DFT results

Crystal	Symmetry	Case	Theory	Remark	Result	measured
B1 LaTe	-	(001) face, 6.4 Å film	PBE	doubtful: it includes the strain energy of another functional's geometry	specific surface energy 0.3 J m-2	-
GaAl	-	slab model of the (10-10) surface, about 8 Å thick ({211} on the underlying cubic axes), with Sn for the outermost Al	PBE	-	near-Fermi-level density of states (DOS, window half-width ≈ 0.2 eV) 0.385 states/eV per atom	-
WSi3C4	P3m1	-	GFN1-xTB (tight binding)	-	near-Fermi-level density of states (DOS, window half-width ≈ 0.4 eV) 0.216 states/eV per atom	-
GeBiSbTe4	R3m	free-standing 2D crystal, 1 layer	HSE06	-	calculated band gap Eg 0.6 eV	bulk GeBiSbTe4 (trigonal, R-3m): band gap = 0.2 eV